* Sr2RhFeSi2 (P-4m2): AM05 computed bandgap 0.00 eV
* UPt2In (I4/mmm, tetragonal), +2% biaxial strain in the (001) plane: rev-vdW-DF2 computed bandgap 0.00 eV